Calculated properties

Sn$_2$OF$_5$ (space group No. 12) | GGA-PBE (remark: doubtful: it includes the strain energy of another functional's geometry) | formation energy -2.3 eV/atom
Ti$_7$NbC$_4$ (space group No. 160), -1.2% biaxial strain in the (10-10) plane | PET-MAD-S 1.6 (machine-learned potential) | cell volume per atom 13 Å³ per atom
GeSi3O8 (space group C2), +1% biaxial strain in the (001) plane | GGA-PBEsol | cell length a 7.151 Å | b lattice parameter 7.144 Å | unit cell dimension c 6.976 Å | density 2.655 g/cc | mean distance to the closest neighbouring atom 1.644 Å | shortest O–neighbor distance in the first coordination shell 1.629 Å
Ru$_2$Ni (space group No. 194) | LDA (VWN) | DOS near E$_F$ (about ±0.2 eV) 1.119 states/eV per atom
Ti$_5$Al$_2$C$_3$ (space group No. 166) | revTPSS | cell volume per atom 13 Å³ per atom
Ga4TeSeS2 (space group P3m1), -3% biaxial strain in the (0001) plane | PBE+D3(BJ) | cell length a 3.662 Å | unit cell dimension c 16.09 Å | density 4.883 g/cc | mean distance to the closest neighbouring atom 2.426 Å | shortest Te–neighbor distance in the first coordination shell 2.581 Å | maximum first-shell Te–neighbour separation r$_{max}$ 2.581 Å
ordered Ga$_{0.5}$In$_{0.25}$Al$_{0.25}$As (space group No. 156) | PBE+D3 | formation energy -0.3 eV/atom
TaWN$_2$ (space group No. 156), +1% uniaxial strain along [0001] | r²SCAN | cell length a 3.038 Å | unit cell dimension c 6.234 Å | density 13.09 g/cc | mean distance to the closest neighbouring atom 1.976 Å | shortest Ta–neighbor distance in the first coordination shell 1.985 Å | maximum first-shell Ta–neighbour separation r$_{max}$ 2.080 Å